Relaxed structures from a DFT study of Mg on Si's site next to interstitial C in SiC (P63mc); 4H polytype

They can include metastable forms, forms that only their symmetry keeps from distorting, and reference structures, such as a clean host or a free molecule. Many lattices were held, and may come from another functional. Learned potentials proposed many of the starting structures, and made any amorphous part.

A supercell with the defect (49 C, 1 Mg and 47 Si atoms, charge +1, net moment 1 μB), relaxed in r2SCAN:
97
Lattice="9.2337 5.3311 0 -9.2337 5.3311 0 0 5.3311 10.0772" pbc="T T T"
Si -1.51 2.633 0.042
Si -4.614 2.681 0.002
Si -3.022 5.307 0.013
Si 0.015 5.326 0.005
Si 6.085 5.29 0.046
Si 3.085 5.393 0.008
Si -1.613 7.954 0.048
Si 1.523 8.039 0.038
C -0.68 10.275 0.431
C -0.111 10.602 1.798
C 1.526 2.648 1.865
C -1.557 2.66 1.91
C -6.173 5.335 1.859
C -3.085 5.309 1.904
C -0.011 5.318 1.894
C 3.057 5.332 1.896
C 6.106 5.316 1.921
C -4.636 7.981 1.889
C -1.58 7.955 1.927
C 1.522 7.987 1.902
C 4.602 7.994 1.889
Si -0.025 1.757 2.476
Si -4.635 4.434 2.518
Si -1.545 4.437 2.54
Si 1.524 4.429 2.515
Si 4.586 4.424 2.525
Si -6.174 7.101 2.512
Si -3.11 7.076 2.542
Si -0.02 7.09 2.529
Si 3.071 7.105 2.521
Si 6.131 7.098 2.532
Si 1.512 9.773 2.458
Si -1.619 9.722 2.561
C -1.532 4.442 4.44
C 1.539 4.436 4.414
C -6.164 7.115 4.412
C -3.09 7.092 4.434
C -0.001 7.106 4.423
C 3.077 7.109 4.404
C 6.149 7.103 4.423
C -4.607 9.757 4.402
C -1.548 9.752 4.442
C 1.524 9.804 4.353
C 4.608 9.771 4.416
C -0.008 12.42 4.386
Si -3.087 5.322 5.045
Si 0.016 5.336 5.044
Si 3.103 5.319 4.993
Si -7.707 7.993 5.028
Si -4.623 7.994 5.044
Si 1.541 8.036 4.978
Si 4.61 7.996 5.04
Si 7.691 7.988 5.03
Si -3.081 10.655 5.045
Si -0.005 10.658 5.031
Si 3.069 10.675 5.021
Si -1.547 7.975 5.053
C 1.569 8.095 6.842
C -4.612 8.006 6.932
C 4.617 7.999 6.93
C -6.064 10.645 6.852
C -3.046 10.656 6.927
C 0.011 10.664 6.922
C 3.085 10.696 6.913
C 6.149 10.651 6.944
C -1.547 13.323 6.934
C 1.523 13.339 6.944
C 0.059 5.365 6.963
C -1.536 7.977 6.96
Si 1.812 6.385 7.422
Si -1.57 6.201 7.546
Si -0.031 14.199 7.538
Si -6.151 8.898 7.551
Si -3.072 8.886 7.569
Si 0.013 8.89 7.553
Si 3.101 8.939 7.557
Si 6.142 8.876 7.573
Si -4.563 11.55 7.562
Si -1.522 11.54 7.564
Si 1.542 11.56 7.562
Si 4.614 11.571 7.563
Mg 0.378 5.543 9.037
C 2.003 6.492 9.243
C -6.169 8.915 9.447
C 0.019 8.867 9.449
C -3.047 8.854 9.462
C 6.131 8.871 9.463
C 3.117 8.993 9.451
C -4.503 11.535 9.453
C -1.507 11.538 9.458
C 1.525 11.599 9.457
C 4.625 11.585 9.456
C -1.529 6.081 9.618
C -0.122 14.294 9.616
Si 1.62 8.059 10.046
Si -6.063 10.706 10.042
Si 4.606 7.989 10.071

A supercell with the defect (49 C, 1 Mg and 47 Si atoms, charge +1, net moment 1 μB), relaxed in HSE06:
97
Lattice="9.2337 5.3311 0 -9.2337 5.3311 0 0 5.3311 10.0772" pbc="T T T"
Si -1.509 2.629 0.042
Si -4.615 2.683 0.002
Si -3.018 5.305 0.014
Si 0.016 5.325 0.005
Si 6.084 5.288 0.046
Si 3.085 5.398 0.009
Si -1.615 7.954 0.049
Si 1.519 8.042 0.038
C -0.685 10.273 0.419
C -0.115 10.599 1.787
C 1.525 2.647 1.864
C -1.558 2.659 1.911
C -6.174 5.335 1.858
C -3.085 5.308 1.905
C -0.011 5.317 1.895
C 3.057 5.331 1.897
C 6.106 5.316 1.921
C -4.637 7.98 1.889
C -1.581 7.955 1.927
C 1.521 7.987 1.903
C 4.601 7.994 1.889
Si -0.027 1.754 2.474
Si -4.636 4.434 2.518
Si -1.545 4.436 2.541
Si 1.523 4.427 2.515
Si 4.585 4.423 2.524
Si -6.175 7.101 2.512
Si -3.111 7.076 2.542
Si -0.021 7.089 2.53
Si 3.07 7.105 2.521
Si 6.13 7.098 2.532
Si 1.509 9.774 2.455
Si -1.62 9.721 2.561
C 1.523 9.805 4.35
C -1.531 4.442 4.442
C 1.539 4.435 4.414
C -6.165 7.115 4.413
C -3.09 7.092 4.435
C -0.001 7.106 4.424
C 3.076 7.109 4.404
C 6.149 7.103 4.424
C -4.606 9.756 4.401
C -1.548 9.751 4.442
C 4.607 9.771 4.416
C -0.009 12.419 4.385
Si -3.087 5.321 5.046
Si 0.017 5.336 5.046
Si 3.103 5.318 4.99
Si -7.709 7.992 5.029
Si -4.624 7.994 5.044
Si 1.54 8.037 4.975
Si 4.609 7.996 5.041
Si 7.691 7.987 5.031
Si -3.081 10.654 5.045
Si -0.006 10.657 5.031
Si 3.068 10.675 5.021
Si -1.548 7.973 5.055
C 1.568 8.098 6.839
C -6.063 10.644 6.849
C -4.613 8.006 6.933
C 4.615 7.998 6.931
C -3.046 10.656 6.928
C 0.011 10.664 6.923
C 3.085 10.696 6.913
C 6.15 10.65 6.945
C -1.547 13.324 6.936
C 1.52 13.34 6.946
C 0.063 5.367 6.965
C -1.536 7.974 6.963
Si 1.814 6.386 7.414
Si -0.034 14.203 7.544
Si -1.567 6.197 7.552
Si -6.152 8.898 7.551
Si -3.072 8.886 7.57
Si 0.012 8.889 7.553
Si 3.1 8.939 7.558
Si 6.141 8.875 7.573
Si -4.565 11.549 7.562
Si -1.522 11.54 7.564
Si 1.541 11.56 7.562
Si 4.614 11.571 7.563
Mg 0.395 5.551 9.044
C 2.02 6.502 9.235
C -6.171 8.916 9.448
C 0.019 8.865 9.449
C -3.046 8.852 9.462
C 6.13 8.87 9.463
C 3.118 8.998 9.451
C -4.498 11.534 9.453
C -1.505 11.538 9.458
C 1.524 11.601 9.457
C 4.626 11.587 9.456
C -1.521 6.07 9.622
C -0.128 14.306 9.62
Si 1.623 8.064 10.045
Si -6.056 10.707 10.041
Si 4.604 7.988 10.07

A supercell with the defect (49 C, 1 Mg and 47 Si atoms, charge +1, net moment 1 μB), relaxed in PBEsol:
97
Lattice="9.2337 5.3311 0 -9.2337 5.3311 0 0 5.3311 10.0772" pbc="T T T"
Si -1.51 2.623 0.04
Si -4.615 2.685 0.002
Si -3.011 5.303 0.016
Si 0.017 5.324 0.005
Si 6.083 5.285 0.047
Si 3.086 5.404 0.01
Si 1.513 8.044 0.035
Si -1.618 7.954 0.05
C -0.701 10.263 0.416
C -0.114 10.601 1.772
C 1.523 2.646 1.864
C -1.56 2.658 1.911
C -6.174 5.335 1.858
C -3.085 5.307 1.907
C -0.012 5.316 1.894
C 3.055 5.331 1.898
C 6.105 5.317 1.922
C -4.638 7.979 1.887
C -1.582 7.953 1.928
C 1.519 7.986 1.903
C 4.599 7.993 1.889
Si -0.028 1.75 2.473
Si -4.637 4.433 2.519
Si -1.545 4.435 2.544
Si 1.521 4.426 2.516
Si 4.584 4.422 2.523
Si -6.176 7.101 2.513
Si -3.113 7.074 2.544
Si -0.022 7.087 2.53
Si 3.068 7.105 2.521
Si 6.129 7.098 2.533
Si 1.506 9.776 2.451
Si -1.62 9.72 2.556
C 1.523 9.808 4.345
C -1.53 4.443 4.444
C 1.538 4.435 4.414
C -6.166 7.116 4.413
C -3.091 7.091 4.435
C -0.002 7.105 4.424
C 3.075 7.108 4.403
C 6.148 7.103 4.424
C -4.604 9.755 4.399
C -1.547 9.751 4.441
C 4.607 9.771 4.417
C -0.01 12.418 4.383
Si -3.086 5.321 5.048
Si 3.104 5.317 4.987
Si -7.712 7.992 5.031
Si -4.624 7.994 5.045
Si 1.539 8.039 4.971
Si 4.607 7.995 5.041
Si 7.692 7.988 5.032
Si -3.081 10.655 5.043
Si -0.006 10.657 5.031
Si 3.067 10.675 5.02
Si 0.017 5.336 5.051
Si -1.548 7.972 5.056
C 1.564 8.103 6.834
C -6.061 10.638 6.846
C -4.613 8.006 6.933
C 4.612 7.996 6.931
C 6.151 10.649 6.947
C -3.046 10.656 6.926
C 0.011 10.664 6.922
C 3.085 10.696 6.913
C -1.547 13.325 6.936
C 1.518 13.34 6.947
C 0.069 5.371 6.973
C -1.537 7.973 6.964
Si 1.812 6.386 7.401
Si -1.565 6.195 7.561
Si -6.154 8.896 7.55
Si -3.073 8.887 7.569
Si 0.01 8.888 7.552
Si 3.098 8.938 7.558
Si 6.138 8.874 7.572
Si -4.567 11.548 7.562
Si -1.521 11.542 7.564
Si 1.541 11.559 7.562
Si 4.616 11.571 7.563
Si -0.034 14.207 7.553
Mg 0.417 5.564 9.07
C 2.048 6.518 9.223
C -6.174 8.915 9.447
C 0.017 8.863 9.449
C -3.045 8.851 9.462
C 6.126 8.868 9.461
C 3.119 9.005 9.452
C -4.491 11.531 9.453
C -1.5 11.539 9.457
C 1.524 11.602 9.457
C 4.63 11.59 9.455
C -1.517 6.062 9.622
C -0.132 14.314 9.62
Si 1.624 8.072 10.048
Si -6.049 10.703 10.043
Si 4.6 7.986 10.069

A supercell with the defect (49 C, 1 Mg and 47 Si atoms, charge +1, net moment 1 μB), relaxed in RPBE:
97
Lattice="9.2337 5.3311 0 -9.2337 5.3311 0 0 5.3311 10.0772" pbc="T T T"
Si -1.511 2.626 0.04
Si -4.615 2.685 0.001
Si -3.012 5.303 0.016
Si 0.017 5.324 0.005
Si 6.083 5.287 0.046
Si 3.086 5.403 0.01
Si -1.617 7.953 0.049
Si 1.516 8.041 0.035
C -0.703 10.262 0.422
C -0.11 10.603 1.78
C 1.523 2.646 1.865
C -1.56 2.659 1.911
C -6.174 5.335 1.858
C -3.085 5.307 1.907
C -0.012 5.316 1.894
C 3.055 5.331 1.898
C 6.104 5.317 1.922
C -4.638 7.979 1.887
C -1.581 7.952 1.928
C 1.519 7.986 1.903
C 4.6 7.994 1.889
Si -0.027 1.752 2.475
Si -4.637 4.434 2.519
Si -1.545 4.435 2.543
Si 1.521 4.426 2.516
Si 4.584 4.422 2.524
Si -6.176 7.101 2.513
Si -3.113 7.074 2.544
Si -0.021 7.087 2.53
Si 3.069 7.105 2.521
Si 6.129 7.099 2.533
Si 1.508 9.775 2.453
Si -1.62 9.721 2.557
C 1.523 9.807 4.346
C -1.53 4.443 4.444
C 1.538 4.435 4.414
C -6.165 7.116 4.413
C -3.091 7.091 4.435
C -0.002 7.105 4.424
C 3.075 7.109 4.403
C 6.148 7.104 4.424
C -4.605 9.755 4.399
C -1.547 9.751 4.441
C 4.607 9.771 4.416
C -0.01 12.419 4.384
Si -3.086 5.321 5.047
Si 3.103 5.317 4.987
Si -7.711 7.992 5.031
Si -4.624 7.994 5.044
Si 1.539 8.038 4.971
Si 4.608 7.995 5.041
Si 7.692 7.988 5.032
Si -3.081 10.655 5.043
Si -0.006 10.657 5.031
Si 3.067 10.675 5.021
Si 0.017 5.336 5.051
Si -1.548 7.973 5.055
C 1.564 8.103 6.835
C -6.061 10.638 6.846
C -4.613 8.006 6.933
C 4.612 7.997 6.931
C 6.15 10.649 6.946
C -3.046 10.656 6.926
C 0.011 10.664 6.922
C 3.085 10.696 6.913
C -1.548 13.325 6.936
C 1.519 13.34 6.946
C 0.068 5.37 6.971
C -1.537 7.974 6.963
Si 1.812 6.386 7.404
Si -1.566 6.197 7.559
Si -6.154 8.896 7.55
Si -3.073 8.887 7.569
Si 0.01 8.888 7.552
Si 3.098 8.937 7.558
Si 6.139 8.874 7.572
Si -4.567 11.549 7.563
Si -1.522 11.542 7.564
Si 1.541 11.559 7.562
Si 4.615 11.571 7.563
Si -0.034 14.205 7.55
Mg 0.413 5.561 9.071
C 2.044 6.516 9.227
C -6.174 8.915 9.447
C 0.017 8.863 9.448
C -3.046 8.852 9.461
C 6.127 8.869 9.461
C 3.119 9.004 9.452
C -4.491 11.531 9.454
C -1.501 11.538 9.457
C 1.525 11.601 9.456
C 4.628 11.59 9.455
C -1.524 6.072 9.616
C -0.127 14.302 9.614
Si 1.624 8.071 10.048
Si -6.05 10.704 10.043
Si 4.601 7.986 10.069
